[r2SCAN] La2Co2Ga in R-3m: calculated band gap = 0.00 eV
[HSE06] Na2HgMnCl6 in R3, ferromagnetic (10-11) planes stacked antiferromagnetically: calculated band gap = 3.03 eV
[HSE06] PbAg2GeO4 in I222: calculated band gap = 2.00 eV
[PBEsol] MgRh6Ni in C2/m: calculated band gap = 0.00 eV
[r2SCAN] Ru3Al5 in C2/m, using the Ni3Al5 cell parameters: calculated band gap = 0.00 eV
[PBEsol] ilmenite NiTiO3 in R-3, +2% strain applied along the [0001] axis: calculated band gap = 0.77 eV
[PBEsol+SOC] FeRh2Ge in I4/mmm, parallel spins: calculated band gap = 0.00 eV
[LDA] HgCdSeTe in P3m1: calculated band gap = 0.00 eV
[PBEsol] Sr3HfSnO7 in I4mm, using the Ca3HfSnO7 cell parameters: calculated band gap = 3.62 eV
[PBEsol+SOC] MnFeCoNi in I-4m2: calculated band gap = 0.00 eV
[vdW-DF] GaBr2I in C2/m: calculated band gap = 1.49 eV
[GW (G0W0 from HSE06)] ordered Cd0.5Zn0.5Se0.875Te0.125 in Pmm2: calculated band gap = 1.79 eV